According to DFT-LDA, a sheet of Te2Se (two layers, turned 180°, Te over Te) (remark: doubtful) has an ionization potential (IP) of 5.80 eV.
At the r2SCAN meta-GGA level, Mg2LiY (P4/mmm) ((4,4) superlattice) shows a formation energy from the elements of -0.07 eV atom⁻¹.
At the rVV10 level, Ac2H2ClFI2 (R3m) ((1,1) superlattice) shows a bulk modulus of 35 GPa.
According to DFT (PBEsol), HfTiFe8Zn2 (P-4m2) ((2,2) superlattice) (remark: doubtful) has a cell volume per atom of 12.2 A^3/atom.
According to r2SCAN meta-GGA, CsRhS2 (R-3m) has an effective mass of electrons of 0.42 m₀.
At the PET-OMat-S (machine-learned potential) level, Cd2ZnHgS4 (Pm) (1 + 1 superlattice) shows a shear modulus (VRH average) of 20.28 GPa, an E_Hill of 54.16 GPa, a Poisson's ratio from the Hill-averaged bulk and shear moduli of 0.335, a longitudinal acoustic velocity (polycrystalline average) of 3.970 km s⁻¹, a transverse elastic wave velocity in the polycrystal of 1.977 km s⁻¹ and a Debye temperature from elastic constants of 226.6 K.
At the PBEsol+DMFT level, Hf2Fe7 (C2/m) shows a computed E_gap of 0.00 eV.
According to DFT-LDA, Sc2C3N6 (C2/m) (remark: doubtful: it includes the strain energy of another functional's geometry) has a formation energy from the elements of -0.97 eV atom⁻¹.
According to OFR2, Y2ScGaC (P4/mmm) (remark: doubtful: it includes the strain energy of another functional's geometry) has a formation energy from the elements of -0.65 eV atom⁻¹.
According to GW (G0W0 from HSE06), A-type yttria (P-3m1) has a computed E_gap of 6.45 eV. Experiment gives Y2O3 (Ia-3) a band gap of 5.6 eV (approximate).
According to PET-OMAD-S (machine-learned potential), Al2SeS (Cmmm) ((3,3) superlattice) has a cell volume per atom of 18.4 A^3/atom.
At the WC level, Hf2Pd2Ni2ZnGa (P-4m2) (1 + 1 superlattice) shows a density of electronic states g(E) within roughly 0.4 eV on either side of the Fermi level of 0.607 states/eV per atom.